First-principles data

Task: estimate the r2SCAN+rVV10 result for a shorted capacitor of wurtzite Al0.67Sc0.33N (0001) between Ti-ended TiN(111) electrodes (8 cation planes thick, ordered alloy with zigzag chains of the rarer cation, rock-salt TiN strained to fit the film, abrupt single-domain model, polarized from bottom to top, with one added H atom in the layer of cation plane 7 from the bottom, one per 55 Å², neutral cell, planes counted from the interface that the polarization points away from) (remark: not checked against measurements; the electrode is strained by up to 5.6%).
Answer: layer-resolved density of states at E_F for cation layer 1 0.050 per eV per cation, layer-resolved density of states at E_F for cation layer 2 0.0073 per eV per cation, layer-resolved density of states at E_F for cation layer 3 0.00074 per eV per cation, layer-resolved density of states at E_F for cation layer 4 0.00011 per eV per cation, layer-resolved density of states at E_F for cation layer 5 0.00011 per eV per cation and layer-resolved density of states at E_F for cation layer 6 0.00047 per eV per cation

Task: estimate the r2SCAN+rVV10 result for a ferroelectric o-phase (Pca21) Hf0.5Zr0.5O2 (001) layer between two grounded Ti-terminated TiN (111) contacts (8 cation planes thick, ordered alloy, rock-salt TiN strained to fit the film, abrupt single-domain model, polarization counted from cubic fluorite, polarized from bottom to top, with one added H atom in the bottom electrode, one per 79 Å², neutral cell, planes counted from the interface that the polarization points away from) (remark: not checked against measurements; the film became distorted at an interface).
Answer: layer-resolved density of states at E_F for cation layer 1 0.19 per eV per cation, layer-resolved density of states at E_F for cation layer 2 0.012 per eV per cation, layer-resolved density of states at E_F for cation layer 3 0.0018 per eV per cation, layer-resolved density of states at E_F for cation layer 4 0.00033 per eV per cation, layer-resolved density of states at E_F for cation layer 5 0.0014 per eV per cation and layer-resolved density of states at E_F for cation layer 6 0.016 per eV per cation